Computed values

| crystal | space group | case | functional | remark | result |
|---|---|---|---|---|---|
| sapphire (Al<sub>2</sub>O<sub>3</sub>) | - | Re<sub>Al</sub>, M<sub>tot</sub> = 3 μ_B at q = +1, M<sub>tot</sub> = 2 μ_B at q = 0 | DD-r2SCAN | - | E(1+/0) - E<sub>VBM</sub> 5.80 eV; E<sub>CBM</sub> - E(1+/0) 4.34 eV |
| clean Rh(111) surface | - | band of the C-H stretch of CH bonded to two C and Rh (the lower in wavenumber of 2 such; one mode per cell) at the reacting site before the step C5H5* + H* → CpH (earlier: CpH dissociates at a bond to H), computational cell 1.0 nm² in area | PBEsol | such values missed their lab check in r2SCAN+rVV10 | harmonic vibrational frequency 3050 cm^-1 |
| HfSiO<sub>4</sub> | I4<sub>1</sub>/amd | Y<sub>Hf</sub>-B<sub>Si</sub>, charge -1, spin 1/2, about Cs symmetry, nucleus: O with 1 B at 1.49 Å and 2 Hf at 2.21 to 2.45 Å, 2.04 Å from the atom with the most spin | HSE06 | - | oxygen-17 hyperfine interaction tensor eigenvalue closest to zero 14.1 MHz; ¹⁷O HFC principal value A<sub>ii</sub> (second largest in magnitude) 14.4 MHz; principal component of A(¹⁷O) with the largest absolute value -218 MHz; core-polarization contribution to the ¹⁷O isotropic hyperfine coupling constant 65.5 MHz |
| a shorted capacitor of polar (Pca21) Hf0.5Zr0.5O2 (001) between Ta-ended TaN(111) electrodes | - | 8 cation planes thick, ordered alloy, rock-salt TaN strained to fit the film, abrupt single-domain model, polarization counted from cubic fluorite, with 1/2 O removed and 1/2 F added for each outermost cation at its top interface, polarized toward the top interface | r2SCAN+rVV10 | not checked against measurements; an electrode reconstructed | E<sub>z</sub> in the film (+z along the out-of-plane polarization) 4.1 MV/cm |
| gaseous AsCl(NiPr2) | - | name: chloro(diisopropylamido)arsenic | ωB97M-V//ωB97X-D3(BJ) | not checked against measurements | EA_ad 1.50 eV |
| CdTe | F-43m | Cd vacancy at the Te core of the 30° Shockley partial, b = 1/6⟨112⟩, ξ ∥ ⟨110⟩, slip plane (111), lowest-energy core configuration found, one defect every 18.5 Å along the line | HSE06 on r2SCAN geometries | not checked against measurements | ground-state charge of the core-segregated defect, Fermi level 57% of the gap above the valence band edge 0.00 e; thermodynamically stable defect charge state in bulk, E<sub>F</sub> at 57% of the band gap above the VBM -2 e; bulk defect level (0/-2) above E<sub>v</sub> 0.54 eV |
| gaseous V(SiH3)Cl3 | - | name: trichloro(silyl)vanadium | binary-encounter-Bethe (BEB) theory on Hartree-Fock orbitals with an ωB97M-V threshold | not checked against measurements | k<sub>iz</sub> (Maxwellian, T<sub>e</sub> = 2 eV) 2.2e-16 m³/s; k<sub>iz</sub> (Maxwellian, T<sub>e</sub> = 3 eV) 2.3e-15 m³/s |
| β-Si<sub>3</sub>N<sub>4</sub>(0001) surface with 6.0 NH<sub>2</sub> groups and 6.0 NH groups per nm² | - | etch step (*N)2(*NH)SiCl + HF(g) + H2O(g) → (*N)2SiClF···*NH2 + H2O(g) (HF adding across the Si-N back bond (to *NH), with H2O as the proton's relay), simulation box with 1.50 nm² in-plane area | r2SCAN+rVV10 | not checked against measurements; includes a rearrangement after desorption; other bonds change too | desorption energy E<sub>des</sub> of the volatile product -1.07 eV |
| BN | F-43m | Fe on B's site, charge 0, spin 5/2, about Td symmetry, nucleus: B with 4 N at 1.55 to 1.57 Å, 4.44 Å from the atom with the most spin, mean of 12 alike | HSE06 | in a test radical the isotropic part was over 25% off the all-electron value | isotropic hyperfine parameter a for ¹¹B -0.06 MHz; ¹¹B anisotropic hyperfine constant b (A∥ = a + 2b) 0.29 MHz |
| Si dangling bond (backed by three Si) with added S near the interface of SiO2 on Si0.75Ge0.25(001) strained to Si | - | Si<sub>0.75</sub>Ge<sub>0.25</sub> side of interface 2, d = 0.8 Å | TASK | one site in one model; one charge is only metastable; a lower structure may be missing; the passivant also bonds to other atoms; the defect moves or rebonds away from this site; a nearby site is lower; the same calculation in HSE06 missed its lab check | trap energy E<sub>T</sub> − E<sub>V</sub> for the +1/0 transition, with respect to the Si<sub>0.75</sub>Ge<sub>0.25</sub> valence band -0.14 eV |
| (101) facet of SiO<sub>2</sub> (α-cristobalite) terminated by NH<sub>2</sub> at an areal density of 4.9 nm⁻² | - | band of the rock of CH3 bonded to C (mixed with the C-C stretch of CH3 bonded to C; the 2nd highest in wavenumber of 3 such; 3 modes per cell) at the reacting site after the step N-H* + Hf(NEtMe)4 → N-Hf(NEtMe)3* + HNEtMe, computational cell 1.6 nm² in area | rev-vdW-DF2 | such values missed their lab check in r2SCAN+rVV10; one of several forms of this termination; the product may have lower forms | intensity-weighted mean harmonic frequency 1044 cm^-1 |
| lone Pt adatom at a step of Al(100) whose edge runs along a close-packed row | - | - | transition-state theory on RPBE with r2SCAN+rVV10's prefactor | the same calculation in r2SCAN+rVV10 missed its lab check on barriers; the prefactor is assumed, and may be tenfold off | single-path rate of adatom descent at the step via atomic exchange at 25 °C 530000 s⁻¹; single-path rate of adatom descent at the step via atomic exchange at 100 °C 1.2e+07 s⁻¹; single-path rate of adatom descent at the step via atomic exchange at 250 °C 4.4e+08 s⁻¹; single-path rate of adatom descent at the step via atomic exchange at 400 °C 3.2e+09 s⁻¹ |